{"compound": "junction between InAlP (In content 81.25%) and InGaAs (In content 50%), pseudomorphic on InP(001)", "method": "HSE06 + spin-orbit coupling", "band offset CBM(In₀.₅Ga₀.₅As) − CBM(In₀.₈₁₂₅Al₀.₁₈₇₅P) [eV]": -0.537, "band offset VBM(In₀.₈₁₂₅Al₀.₁₈₇₅P) − VBM(In₀.₅Ga₀.₅As) [eV]": -0.487, "computed bandgap of In₀.₈₁₂₅Al₀.₁₈₇₅P [eV]": 1.676, "computed bandgap of In₀.₅Ga₀.₅As [eV]": 0.652}